Calculated properties

| compound | space group | case | theory | remark | result |
|---|---|---|---|---|---|
| CI$_{4}$ | Fdd2, no. 43 | - | GLLB-SC | doubtful | harmonic average of the effective mass of holes over crystal directions 1.707 m0 |
| C$_{24}$H$_{16}$S$_{2}$ | P2$_{1}$/c, no. 14 | at a pressure of 1.5 GPa | rVV10 | - | harmonic average of the effective mass of holes over crystal directions 1.909 m0 |
| Sr$_{2}$Bi$_{2}$O$_{7}$ | C2/m, no. 12 | - | r²SCAN | doubtful | harmonic average of the effective mass of holes over crystal directions 2.759 m0 |
| C2H4N2S2 | P21/c | - | HSE06+D3 | doubtful | harmonic average of the effective mass of holes over crystal directions 1.740 m0 |
| W$_{3}$S$_{2}$Se$_{4}$ | P3m1, no. 156 | - | r²SCAN+D3(BJ) | - | harmonic average of the effective mass of holes over crystal directions 0.844 m0 |
| C$_{14}$H$_{10}$Br$_{2}$ | P2$_{1}$/c, no. 14 | at a pressure of 1 GPa | r²SCAN | - | harmonic average of the effective mass of holes over crystal directions 5.580 m0 |
| Na$_{2}$PtC$_{6}$N$_{6}$ | P$\bar{3}$1m, no. 162 | (0001) plane strained biaxially by +1.5% | GGA-PBEsol | doubtful | harmonic average of the effective mass of holes over crystal directions 4.074 m0 |
| RbLa$_{2}$TlSe$_{4}$ | P$\bar{6}$m2, no. 187 | - | rSCAN | - | harmonic average of the effective mass of holes over crystal directions 1.081 m0 |
| Ga$_{6}$AlInAs$_{7}$Sb | Cm, no. 8 | uniaxial strain ∥ [001]: -1.5%, transverse dimensions constant | LAK | - | harmonic average of the effective mass of holes over crystal directions 0.214 m0 |
| MgSnO$_{3}$ | Cmcm, no. 63 | - | TPSS | doubtful | harmonic average of the effective mass of holes over crystal directions 2.016 m0 |
| Sr$_{2}$OTe | P4/nmm, no. 129 | at a pressure of 6 GPa | r²SCAN | - | harmonic average of the effective mass of holes over crystal directions 0.649 m0; median optical excitation energy 6.286 eV |
| Ba$_{4}$MgO$_{5}$ | I4/m, no. 87 | - | GGA-PBEsol | doubtful | harmonic average of the effective mass of holes over crystal directions 0.958 m0 |
| In2CS | I-42d | +1.5% uniaxial strain along [110] | GLLB-SC | - | harmonic average of the effective mass of holes over crystal directions 0.232 m0 |
| CaPdO$_{3}$ | P6$_{3}$/mmc, no. 194 | - | LDA | - | harmonic average of the effective mass of holes over crystal directions 1.917 m0 |
| C$_{4}$Cl$_{3}$CoO$_{4}$Ge | R3, no. 146 | at a pressure of 1.5 GPa | optB88-vdW | doubtful | harmonic average of the effective mass of holes over crystal directions 5.506 m0 |
| RbKP$_{6}$ | I422, no. 97 | - | GGA-PBEsol | doubtful | harmonic average of the effective mass of holes over crystal directions 0.445 m0 |